Relaxed structures from a DFT study of interstitial H near the interface of amorphous HfO2 on monolayer WSe2

They can include metastable forms and reference structures, such as a clean host or a free molecule. Learned potentials proposed many of the starting structures, and made any amorphous part.

A periodic cell (H9Hf50O104Se32W16, charge -1), relaxed in r2SCAN+rVV10:
211
Lattice="13.1978 0 0 0 11.4296 0 0 0 20.1295" pbc="T T T"
Se 5.273 0.718 1.375
Se 6.913 3.523 1.541
Se 10.283 3.515 1.543
Se 5.238 6.417 1.533
Se 8.605 6.413 1.482
Se 10.294 9.26 1.547
Se 8.598 0.654 1.572
Se 11.928 0.689 1.576
Se 0.359 3.527 1.612
Se 3.64 3.496 1.629
Se 1.982 6.396 1.598
Se 11.922 6.379 1.565
Se 0.346 9.246 1.584
Se 3.588 9.34 1.638
Se 6.975 9.326 1.563
Se 2.005 0.643 1.656
W 5.304 2.423 3.239
W 8.617 2.591 3.185
W 10.24 5.436 3.189
W 3.642 5.467 3.237
W 6.943 5.499 3.154
W 5.285 8.333 3.186
W 8.655 8.291 3.183
W 11.899 8.283 3.237
W 10.299 11.137 3.229
W 6.789 11.29 3.218
W 1.983 2.565 3.286
W 11.892 2.578 3.256
W 0.342 5.436 3.261
W 1.957 8.292 3.267
W 0.308 11.123 3.284
W 3.816 11.269 3.273
Se 6.964 3.564 4.806
Se 5.314 6.438 4.828
Se 8.587 6.396 4.843
Se 6.968 9.297 4.823
Se 2.027 0.64 4.928
Se 8.59 0.68 4.854
Se 11.882 0.687 4.946
Se 0.33 3.536 4.937
Se 3.669 3.527 4.889
Se 10.217 3.55 4.878
Se 1.987 6.386 4.921
Se 11.862 6.376 4.904
Se 0.326 9.222 4.94
Se 10.246 9.242 4.896
Se 3.667 9.286 4.896
Se 5.388 0.741 5.143
H 2.964 5.8 7.021
H 5.904 6.64 7.035
O 5.467 3.448 7.273
H 8.506 7.095 7.289
H 0.41 0.342 7.491
O 3.576 6.092 7.715
O 0.162 10.857 7.711
O 0.979 2.067 7.759
O 10.976 2.538 7.795
O 6.187 6.305 7.903
Hf 5.991 1.7 8.012
O 8.433 7.742 8.008
O 2.851 9.379 8.198
O 4.059 0.959 8.297
O 7.995 1.359 8.458
O 13.115 5.021 8.511
O 1.071 7.662 8.542
Hf 12.713 3.135 8.588
Hf 5.037 4.696 8.725
O 11.967 8.642 8.915
O 6.059 11.132 8.945
Hf 2.425 1.883 9.075
O 3.21 3.785 9.139
O 10.712 6.386 9.055
Hf 3.021 7.511 9.101
Hf 0.691 9.648 9.095
Hf 9.937 2.031 9.316
Hf 10.045 8.253 9.317
Hf 4.106 10.478 9.285
O 5.042 8.519 9.353
Hf 6.867 7.484 9.481
O 8.789 3.75 9.616
Hf 12.773 6.68 9.56
O 5.854 2.899 9.691
O 9.888 11.23 9.688
O 2.129 11.39 9.802
O 8.149 9.202 9.884
Hf 7.822 11.235 9.885
O 11.837 1.332 10.152
O 0.88 2.929 10.212
O 6.516 5.496 10.202
O 4.085 6.037 10.231
O 11.312 3.623 10.325
Hf 9.946 5.175 10.616
O 1.643 6.225 10.603
O 2.285 9.026 10.626
O 8.833 7.029 10.747
O 13.085 10.561 10.914
Hf 7.306 3.31 11.015
Hf 2.404 4.358 10.977
O 8.376 1.444 11.101
O 3.204 2.108 11.126
O 13.145 8.015 11.197
O 10.529 8.991 11.232
Hf 11.203 11.128 11.262
O 11.606 6.044 11.422
O 4.3 10.758 11.361
O 6.42 7.845 11.603
O 7.069 10.498 11.704
Hf 12.668 2.648 11.753
Hf 1.728 10.953 11.831
Hf 5.262 6.07 11.896
O 8.876 4.334 12.139
Hf 1.754 7.719 12.129
Hf 8.479 8.758 12.08
O 6.294 1.912 12.335
Hf 4.392 1.278 12.434
O 0.915 4.197 12.377
O 3.798 4.659 12.381
O 6.357 4.444 12.527
O 3.847 7.797 12.495
O 0.769 1.209 12.634
O 11.241 1.28 12.597
Hf 5.311 9.374 12.614
Hf 11.736 7.641 12.659
O 9.371 10.645 12.905
Hf 7.643 0.513 13.153
O 1.392 9.457 13.171
O 11.768 3.72 13.275
O 2.956 0.144 13.361
O 9.78 8.049 13.532
O 0.466 7.032 13.566
O 5.602 11.284 13.64
O 7.2 8.943 13.735
O 11.977 9.465 13.745
O 8.596 2.236 13.813
Hf 7.86 4.214 13.937
O 3.673 2.458 14.013
Hf 0.037 5.015 14.079
O 7.992 6.218 14.13
O 5.266 6.302 14.078
Hf 10.569 2.375 14.185
O 11.462 6.183 14.185
Hf 1.849 1.501 14.439
Hf 4.275 4.351 14.408
O 2.696 5.592 14.556
O 4.855 9 14.636
O 0.576 3.019 14.767
Hf 10.283 9.955 14.778
O 10.544 0.555 15.089
O 6.228 3.854 15.074
Hf 6.66 7.548 15.117
Hf 0.381 9.334 15.125
O 7.649 0.047 15.161
O 9.611 4.25 15.156
Hf 9.763 6.479 15.176
Hf 3.54 7.297 15.214
O 1.188 11.259 15.447
Hf 5.601 10.757 15.599
O 2.215 8.678 15.762
O 10.144 8.307 16.012
O 11.475 2.599 16.082
O 0.048 5.091 16.103
O 11.948 10.132 16.201
O 5.198 7.125 16.426
O 2.17 2.187 16.526
O 4.189 3.991 16.54
O 7.941 6.816 16.494
O 13.156 7.804 16.577
O 6.657 9.384 16.642
O 6.024 1.167 16.738
Hf 0.158 3.149 16.812
O 3.961 11.138 16.79
O 8.09 2.881 16.893
Hf 11.374 0.544 17.048
Hf 8.207 0.791 17.043
O 2.955 6.538 17.012
O 9.534 10.663 16.961
Hf 6.157 3.378 17.056
O 10.246 5.825 17.093
Hf 10.071 3.732 17.248
Hf 1.901 0.131 17.409
O 0.025 1.144 17.584
Hf 12.378 6.174 17.732
Hf 1.708 7.945 17.784
O 9.933 1.664 17.916
Hf 10.555 8.996 17.892
Hf 3.209 3.122 18.111
O 11.926 4.111 18.103
O 6.399 5.111 18.067
Hf 4.684 6.423 18.213
O 1.376 9.898 18.221
Hf 8.064 6.404 18.388
Hf 5.011 0.517 18.507
O 7.249 0.028 18.626
O 1.269 3.575 18.555
Hf 6.932 9.412 18.649
O 5.121 2.633 18.658
O 8.768 8.382 18.669
O 3.051 1.141 18.785
O 0.813 6.485 18.779
O 11.429 7.561 18.795
O 11.429 10.672 18.775
O 8.986 4.574 18.909
O 6.374 7.459 18.922
O 3.553 7.991 18.952
O 3.466 4.973 19.114
O 5.106 10.049 19.092
H 2.587 5.385 19.248
H 4.017 8.834 19.201
H 12.274 10.583 19.239
H 0.79 3.898 19.333
H 8.537 3.995 19.544

A periodic cell (H9Hf50O104Se32W16, charge +1), relaxed in r2SCAN+rVV10:
211
Lattice="13.1978 0 0 0 11.4296 0 0 0 20.1295" pbc="T T T"
Se 6.92 3.523 1.532
Se 8.587 6.414 1.528
Se 1.961 0.662 1.634
Se 5.257 0.697 1.607
Se 8.609 0.672 1.552
Se 11.904 0.677 1.605
Se 0.332 3.525 1.604
Se 3.593 3.499 1.617
Se 10.271 3.52 1.558
Se 1.962 6.399 1.612
Se 5.221 6.386 1.568
Se 11.903 6.392 1.568
Se 0.334 9.252 1.603
Se 3.584 9.286 1.625
Se 6.941 9.278 1.57
Se 10.26 9.265 1.575
W 8.597 2.586 3.198
W 6.931 5.442 3.178
W 10.239 5.439 3.204
W 5.268 8.318 3.214
W 8.592 8.313 3.213
W 6.952 11.178 3.231
W 1.962 2.564 3.293
W 5.285 2.605 3.253
W 11.878 2.577 3.268
W 0.312 5.437 3.262
W 3.598 5.421 3.253
W 1.972 8.3 3.284
W 11.881 8.286 3.252
W 0.325 11.142 3.299
W 3.623 11.162 3.297
W 10.241 11.161 3.25
Se 5.285 6.396 4.838
Se 8.574 6.39 4.845
Se 5.324 0.708 4.933
Se 8.591 0.703 4.9
Se 11.866 0.68 4.948
Se 0.307 3.543 4.944
Se 3.618 3.529 4.933
Se 6.977 3.563 4.852
Se 10.21 3.552 4.891
Se 1.956 6.383 4.925
Se 11.851 6.383 4.92
Se 3.648 9.238 4.94
Se 10.224 9.247 4.911
Se 6.936 9.256 4.879
Se 1.974 0.664 4.972
Se 0.314 9.228 4.952
H 5.836 6.696 7.053
H 2.832 5.652 7.223
O 5.483 3.432 7.26
H 8.523 7.027 7.332
H 0.41 0.35 7.523
O 0.984 2.066 7.742
O 3.566 6.078 7.688
O 0.173 10.849 7.683
O 10.988 2.53 7.786
O 6.161 6.326 7.888
O 8.441 7.717 8.005
Hf 5.993 1.724 8.094
O 2.864 9.372 8.177
O 4.062 0.952 8.262
O 7.999 1.36 8.453
O 13.131 5.02 8.483
O 1.079 7.661 8.522
Hf 12.721 3.136 8.59
Hf 5.037 4.711 8.714
O 11.975 8.634 8.903
O 6.067 11.133 8.942
O 10.718 6.379 9.04
Hf 2.433 1.884 9.064
O 3.213 3.79 9.107
Hf 3.025 7.511 9.106
Hf 0.694 9.642 9.084
Hf 9.954 2.03 9.32
Hf 10.054 8.246 9.319
O 5.044 8.511 9.344
Hf 4.111 10.472 9.274
Hf 12.783 6.675 9.547
Hf 6.872 7.483 9.484
O 8.801 3.752 9.606
O 5.842 2.902 9.706
O 9.902 11.23 9.685
O 2.14 11.389 9.782
O 8.158 9.195 9.868
Hf 7.84 11.225 9.883
O 11.849 1.335 10.153
O 0.895 2.926 10.202
O 6.525 5.494 10.179
O 4.095 6.016 10.223
O 11.325 3.626 10.319
Hf 9.959 5.178 10.612
O 1.664 6.236 10.578
O 2.297 9.024 10.608
O 8.847 7.027 10.751
O 13.098 10.56 10.899
Hf 7.336 3.317 11.016
Hf 2.414 4.362 10.968
O 8.397 1.444 11.09
O 3.225 2.116 11.104
O 13.161 8.015 11.184
O 10.538 8.992 11.226
O 4.317 10.756 11.343
Hf 11.218 11.131 11.264
O 11.622 6.051 11.402
O 6.43 7.841 11.595
O 7.091 10.49 11.697
Hf 12.684 2.656 11.753
Hf 1.741 10.96 11.811
Hf 5.262 6.068 11.894
O 8.883 4.327 12.135
Hf 1.761 7.72 12.122
Hf 8.489 8.754 12.082
O 6.319 1.915 12.322
O 0.911 4.232 12.347
Hf 4.417 1.283 12.412
O 3.787 4.677 12.39
O 6.36 4.447 12.511
O 3.857 7.797 12.474
O 0.784 1.216 12.619
O 11.252 1.287 12.6
Hf 11.744 7.649 12.642
Hf 5.317 9.368 12.601
O 9.384 10.647 12.907
Hf 7.661 0.513 13.144
O 1.41 9.467 13.156
O 2.982 0.142 13.34
O 11.808 3.712 13.301
O 9.791 8.054 13.534
O 0.474 7.068 13.583
O 5.62 11.284 13.619
O 7.201 8.925 13.736
O 11.982 9.484 13.72
O 8.601 2.232 13.817
Hf 7.841 4.204 13.933
O 3.706 2.459 13.989
Hf 0.06 5.03 14.086
O 8.001 6.207 14.146
O 11.47 6.181 14.143
O 5.264 6.302 14.078
Hf 10.582 2.382 14.188
Hf 1.886 1.492 14.413
Hf 4.261 4.358 14.418
O 2.68 5.611 14.575
O 4.856 9 14.63
O 0.696 3.084 14.754
Hf 10.3 9.958 14.769
O 10.538 0.571 15.107
O 6.217 3.862 15.084
O 9.589 4.231 15.133
Hf 6.673 7.524 15.113
Hf 0.394 9.345 15.09
O 7.657 0.028 15.158
Hf 9.8 6.471 15.164
Hf 3.54 7.309 15.23
O 1.186 11.253 15.426
Hf 5.613 10.754 15.568
O 2.221 8.707 15.78
O 10.152 8.306 16.016
O 11.49 2.643 16.108
O 13.116 5.064 16.122
O 11.953 10.145 16.181
O 5.21 7.113 16.428
O 2.234 2.102 16.467
O 7.979 6.803 16.52
O 4.179 4.005 16.552
O 13.168 7.826 16.591
O 6.645 9.386 16.649
O 6.021 1.181 16.7
Hf 0.289 3.14 16.795
O 3.983 11.113 16.8
O 8.08 2.909 16.912
Hf 11.391 0.564 17.042
Hf 8.207 0.802 17.024
O 10.402 5.745 17.008
O 2.95 6.567 17.039
O 9.533 10.675 16.987
Hf 6.121 3.395 17.079
Hf 10.001 3.715 17.18
Hf 1.908 0.13 17.385
O 0.047 1.164 17.58
Hf 12.437 6.261 17.717
Hf 1.739 8.016 17.815
O 9.934 1.674 17.912
Hf 10.537 9.017 17.885
Hf 3.146 3.136 18.106
O 6.384 5.129 18.1
Hf 4.664 6.438 18.222
O 11.904 4.059 18.28
O 1.346 9.941 18.278
Hf 4.995 0.54 18.448
O 1.331 3.743 18.357
Hf 8.018 6.441 18.412
O 7.246 0.055 18.612
Hf 6.922 9.443 18.626
O 5.152 2.606 18.691
O 8.742 8.42 18.697
O 3.04 1.141 18.785
O 0.801 6.633 18.844
O 11.338 7.527 18.783
O 11.498 10.659 18.762
O 9.005 4.632 18.886
O 6.35 7.492 18.957
O 3.586 8.054 18.953
H 12.406 10.519 19.076
H 12.13 3.764 19.174
O 3.513 4.98 19.16
H 4.071 8.895 19.185
O 5.126 10.116 19.188
H 2.596 5.316 19.251
H 8.533 4.027 19.478

A periodic cell (H9Hf50O104Se32W16, charge +1), relaxed in r2SCAN+rVV10:
211
Lattice="13.1978 0 0 0 11.4296 0 0 0 20.1295" pbc="T T T"
H 10.51 3.63 0.183
Se 8.701 0.662 1.522
Se 6.994 3.541 1.515
Se 8.683 6.447 1.516
Se 2.074 0.673 1.623
Se 5.359 0.702 1.601
Se 12.02 0.669 1.57
Se 0.469 3.546 1.568
Se 3.703 3.512 1.602
Se 2.074 6.414 1.6
Se 5.333 6.403 1.56
Se 12.031 6.425 1.556
Se 0.45 9.265 1.59
Se 3.697 9.299 1.61
Se 7.044 9.285 1.555
Se 10.364 9.276 1.567
Se 10.394 3.551 1.669
W 5.385 2.619 3.247
W 8.644 2.568 3.172
W 12.055 2.559 3.244
W 3.707 5.43 3.24
W 7.046 5.451 3.174
W 10.351 5.528 3.196
W 5.376 8.336 3.207
W 8.691 8.327 3.209
W 12 8.305 3.243
W 7.06 11.183 3.22
W 10.347 11.186 3.231
W 2.07 2.583 3.278
W 0.421 5.445 3.251
W 2.083 8.317 3.273
W 0.43 11.153 3.283
W 3.729 11.171 3.291
Se 10.324 3.561 4.814
Se 5.389 6.406 4.825
Se 5.426 0.717 4.924
Se 8.696 0.714 4.889
Se 11.978 0.689 4.938
Se 3.72 3.543 4.922
Se 0.427 3.556 4.941
Se 7.072 3.57 4.857
Se 2.066 6.396 4.91
Se 8.677 6.412 4.852
Se 11.972 6.408 4.922
Se 0.429 9.247 4.946
Se 3.754 9.25 4.937
Se 7.04 9.271 4.878
Se 10.333 9.27 4.896
Se 2.076 0.68 4.962
H 5.761 6.708 7.064
O 5.469 3.437 7.253
H 2.746 5.621 7.308
H 8.491 6.988 7.347
H 0.365 0.359 7.544
O 3.51 6.073 7.691
O 0.127 10.856 7.689
O 0.933 2.087 7.756
O 10.974 2.503 7.811
O 6.099 6.327 7.887
O 8.394 7.702 7.991
Hf 5.954 1.724 8.1
O 2.823 9.379 8.173
O 4.013 0.963 8.257
O 7.962 1.348 8.443
O 13.1 5.046 8.468
O 1.038 7.673 8.539
Hf 12.682 3.171 8.62
Hf 4.989 4.707 8.721
O 11.933 8.64 8.904
O 6.019 11.134 8.933
O 10.677 6.388 9.024
Hf 2.387 1.891 9.074
O 3.162 3.796 9.122
Hf 2.987 7.523 9.12
Hf 0.644 9.653 9.105
Hf 9.919 2.012 9.344
Hf 10.005 8.256 9.308
O 4.996 8.52 9.34
Hf 4.064 10.479 9.273
Hf 6.824 7.474 9.48
O 8.767 3.739 9.594
Hf 12.733 6.691 9.556
O 5.793 2.897 9.704
O 9.864 11.201 9.706
O 8.102 9.187 9.842
O 2.086 11.395 9.782
Hf 7.802 11.216 9.871
O 0.835 2.921 10.23
O 6.485 5.471 10.169
O 4.063 6.026 10.216
O 11.742 1.334 10.27
O 11.3 3.643 10.319
Hf 9.915 5.18 10.592
O 1.624 6.24 10.6
O 2.248 9.036 10.61
O 8.785 7.02 10.723
O 13.05 10.576 10.921
Hf 7.295 3.318 11.011
Hf 2.353 4.361 10.996
O 8.371 1.441 11.081
O 3.167 2.102 11.109
O 13.111 8.023 11.192
O 10.481 8.969 11.216
O 4.261 10.763 11.343
Hf 11.154 11.098 11.339
O 11.565 6.065 11.395
O 6.378 7.832 11.577
O 7.051 10.488 11.677
Hf 12.629 2.646 11.807
Hf 1.696 11.002 11.821
Hf 5.217 6.056 11.892
O 8.851 4.326 12.112
Hf 1.706 7.738 12.128
Hf 8.434 8.736 12.066
O 6.277 1.903 12.29
Hf 4.373 1.286 12.419
O 0.868 4.235 12.385
O 3.746 4.67 12.392
O 3.806 7.796 12.442
O 6.329 4.438 12.508
Hf 5.255 9.36 12.587
O 0.751 1.245 12.656
O 11.248 1.23 12.739
Hf 11.684 7.649 12.656
O 9.357 10.657 12.873
Hf 7.626 0.511 13.116
O 1.354 9.501 13.16
O 11.777 3.701 13.349
O 2.938 0.161 13.356
O 9.724 8.042 13.507
O 0.429 7.095 13.609
O 5.589 11.288 13.608
O 7.125 8.929 13.698
O 11.893 9.524 13.665
O 8.547 2.237 13.795
Hf 7.835 4.213 13.921
O 3.677 2.468 13.99
Hf 0.026 5.042 14.14
O 7.966 6.215 14.086
O 5.205 6.294 14.059
Hf 10.522 2.386 14.245
O 11.429 6.188 14.155
Hf 4.255 4.353 14.432
Hf 1.862 1.526 14.461
O 2.648 5.587 14.604
O 4.771 8.99 14.617
Hf 10.215 10.022 14.78
O 0.682 3.128 14.85
Hf 0.328 9.404 15.045
O 6.221 3.863 15.066
O 9.594 4.25 15.136
Hf 6.615 7.522 15.07
O 7.694 11.332 15.104
Hf 9.735 6.485 15.151
O 10.211 0.643 15.305
Hf 3.47 7.281 15.268
O 1.207 11.235 15.444
Hf 5.615 10.721 15.543
O 2.026 8.58 15.795
O 10.155 8.335 15.939
O 11.92 10.294 16.034
O 11.492 2.592 16.107
O 13.106 5.169 16.175
O 7.93 6.843 16.428
O 5.175 7.092 16.406
O 2.27 2.074 16.487
O 4.209 3.982 16.537
O 6.06 1.127 16.625
O 6.661 9.33 16.575
O 4.001 11.058 16.803
Hf 8.302 0.761 16.924
O 8.122 2.851 16.879
Hf 0.231 3.203 16.905
O 12.856 7.999 16.871
Hf 11.39 0.562 17.143
Hf 6.18 3.376 17.057
O 10.159 5.822 17.112
O 2.934 6.579 17.095
Hf 10.075 3.708 17.236
O 9.606 10.586 17.168
Hf 1.94 0.135 17.408
O 0.074 1.176 17.608
Hf 10.817 8.89 17.789
Hf 12.361 6.108 17.93
Hf 1.666 7.997 17.852
O 9.959 1.675 18.004
O 6.463 5.115 18.044
Hf 3.201 3.107 18.088
O 11.858 4.08 18.216
Hf 4.739 6.464 18.227
Hf 8.186 6.417 18.299
O 1.381 9.945 18.331
Hf 5.078 0.487 18.404
O 1.405 3.766 18.379
O 7.306 0.041 18.525
Hf 7.084 9.412 18.52
O 8.867 8.355 18.595
O 5.221 2.563 18.656
O 11.737 10.533 18.714
O 3.11 1.115 18.79
O 0.79 6.602 18.911
O 6.463 7.481 18.899
O 3.602 8.068 18.947
H 12.687 10.412 18.909
O 8.998 4.522 18.971
O 11.244 7.384 18.956
O 3.622 4.963 19.151
H 2.7 5.285 19.226
H 4.109 8.901 19.154
O 5.268 10.08 19.162
H 8.328 3.947 19.367

A periodic cell (H9Hf50O104Se32W16, charge +1), relaxed in r2SCAN+rVV10:
211
Lattice="13.1978 0 0 0 11.4296 0 0 0 20.1295" pbc="T T T"
Se 6.923 3.52 1.53
Se 8.591 6.409 1.528
Se 1.968 0.656 1.635
Se 5.262 0.691 1.609
Se 8.612 0.667 1.552
Se 11.91 0.672 1.608
Se 0.338 3.519 1.602
Se 3.595 3.495 1.612
Se 10.275 3.515 1.557
Se 1.974 6.393 1.601
Se 5.226 6.387 1.572
Se 11.905 6.389 1.565
Se 0.341 9.248 1.603
Se 3.592 9.282 1.63
Se 6.944 9.273 1.573
Se 10.264 9.261 1.576
W 8.601 2.582 3.197
W 3.603 5.416 3.247
W 6.936 5.438 3.179
W 10.243 5.434 3.203
W 5.274 8.314 3.22
W 8.598 8.308 3.213
W 6.958 11.174 3.233
W 1.967 2.558 3.293
W 5.288 2.602 3.251
W 11.883 2.573 3.268
W 0.32 5.434 3.256
W 1.978 8.293 3.283
W 11.886 8.282 3.25
W 0.332 11.138 3.3
W 3.629 11.158 3.3
W 10.246 11.158 3.251
Se 5.288 6.388 4.839
Se 8.579 6.385 4.846
Se 5.329 0.706 4.934
Se 8.597 0.7 4.9
Se 11.872 0.676 4.948
Se 0.312 3.541 4.941
Se 3.623 3.525 4.93
Se 10.214 3.548 4.89
Se 6.98 3.558 4.851
Se 1.962 6.376 4.922
Se 11.858 6.378 4.916
Se 3.651 9.233 4.943
Se 10.23 9.242 4.911
Se 6.943 9.252 4.883
Se 1.979 0.66 4.974
Se 0.32 9.222 4.951
H 5.828 6.699 7.051
H 2.831 5.648 7.222
O 5.489 3.42 7.259
H 8.531 7.015 7.341
H 0.409 0.342 7.525
O 0.987 2.059 7.735
O 3.565 6.072 7.689
O 0.172 10.841 7.69
O 10.991 2.526 7.779
O 6.157 6.326 7.883
O 8.448 7.703 8.016
Hf 5.994 1.713 8.095
O 2.863 9.363 8.182
O 4.065 0.939 8.263
O 8.001 1.351 8.455
O 13.138 5.016 8.483
O 1.079 7.656 8.527
Hf 12.726 3.131 8.581
Hf 5.041 4.704 8.707
O 11.975 8.628 8.916
O 6.069 11.122 8.948
Hf 2.434 1.875 9.059
O 3.219 3.777 9.099
O 10.725 6.369 9.053
Hf 3.025 7.502 9.11
Hf 0.694 9.637 9.092
Hf 9.96 2.023 9.313
Hf 10.056 8.235 9.334
O 5.04 8.498 9.348
Hf 4.11 10.463 9.279
Hf 6.871 7.475 9.485
O 8.809 3.744 9.608
Hf 12.788 6.667 9.555
O 5.846 2.894 9.706
O 9.905 11.218 9.681
O 2.139 11.383 9.789
O 8.162 9.184 9.877
Hf 7.843 11.216 9.886
O 11.854 1.326 10.139
O 0.9 2.917 10.192
O 6.526 5.492 10.167
O 4.089 5.992 10.224
O 11.335 3.62 10.31
Hf 9.968 5.167 10.622
O 1.665 6.231 10.582
O 2.296 9.021 10.612
O 8.856 7.017 10.77
O 13.098 10.556 10.911
Hf 7.343 3.303 11.012
Hf 2.428 4.354 10.961
O 8.401 1.432 11.093
O 3.23 2.108 11.102
O 13.161 8.014 11.19
O 10.54 8.984 11.245
O 4.317 10.748 11.347
Hf 11.217 11.127 11.259
O 11.628 6.043 11.418
O 6.429 7.831 11.593
Hf 12.693 2.645 11.741
O 7.096 10.481 11.702
Hf 1.741 10.96 11.821
Hf 5.263 6.054 11.894
O 8.899 4.301 12.141
Hf 1.765 7.715 12.123
Hf 8.482 8.75 12.091
O 6.324 1.907 12.329
O 0.918 4.219 12.334
Hf 4.419 1.274 12.413
O 3.793 4.658 12.393
O 6.38 4.444 12.494
O 3.859 7.784 12.461
O 0.782 1.21 12.626
O 11.245 1.291 12.58
Hf 5.313 9.354 12.604
Hf 11.751 7.648 12.651
O 9.387 10.637 12.921
Hf 7.664 0.501 13.15
O 1.419 9.461 13.173
O 2.981 0.14 13.347
O 11.806 3.712 13.28
O 0.478 7.042 13.567
O 9.782 8.059 13.564
O 5.618 11.271 13.621
O 7.183 8.911 13.737
O 11.997 9.469 13.746
O 8.611 2.217 13.836
Hf 7.843 4.19 13.929
O 3.711 2.447 13.987
Hf 0.056 5.019 14.058
O 7.978 6.198 14.137
O 5.25 6.283 14.069
Hf 10.593 2.381 14.176
O 11.463 6.186 14.16
Hf 1.896 1.502 14.431
Hf 4.258 4.341 14.428
O 2.673 5.591 14.586
O 4.839 8.98 14.631
O 0.694 3.09 14.745
Hf 10.311 9.957 14.79
O 10.604 0.568 15.077
O 6.215 3.831 15.058
O 9.593 4.249 15.14
Hf 9.765 6.494 15.138
Hf 6.642 7.515 15.122
Hf 0.412 9.38 15.102
Hf 3.542 7.278 15.245
O 7.664 11.427 15.153
O 1.199 11.264 15.448
Hf 5.6 10.743 15.569
O 2.239 8.701 15.819
O 10.227 8.288 16.046
O 11.503 2.653 16.104
O 13.103 5.069 16.096
O 11.989 10.159 16.203
O 5.19 7.06 16.428
O 2.21 2.113 16.476
O 4.185 3.966 16.544
O 7.997 6.863 16.499
O 13.196 7.814 16.575
O 6.032 1.144 16.684
O 6.613 9.368 16.657
Hf 0.327 3.154 16.796
O 3.968 11.126 16.8
O 8.087 2.879 16.88
O 9.556 10.673 16.918
Hf 11.417 0.581 17.025
Hf 8.199 0.777 17.016
O 10.346 5.768 17.034
Hf 6.131 3.382 17.063
O 2.92 6.544 17.058
Hf 9.99 3.683 17.171
Hf 1.925 0.186 17.415
O 0.049 1.202 17.62
Hf 12.295 6.284 17.578
Hf 1.741 8.021 17.772
O 9.935 1.665 17.892
Hf 10.496 9.056 17.917
O 6.448 5.125 18.011
Hf 3.22 3.265 18.218
O 1.37 9.935 18.242
O 1.363 3.876 18.321
O 11.9 4.091 18.258
Hf 4.63 6.391 18.282
Hf 4.995 0.541 18.443
Hf 8.012 6.414 18.383
O 7.268 0.009 18.605
Hf 6.88 9.407 18.64
O 5.242 2.565 18.688
O 8.744 8.41 18.709
O 3.064 1.19 18.808
H 1.254 5.54 18.771
O 0.783 6.418 18.782
O 11.496 7.646 18.768
O 11.436 10.715 18.775
O 9.016 4.61 18.882
O 6.357 7.449 18.986
O 3.525 8.044 18.968
H 12.32 10.572 19.147
H 12.101 3.843 19.171
O 3.782 4.9 19.173
H 4.003 8.885 19.195
O 5.107 10.108 19.191
H 8.542 4.014 19.481
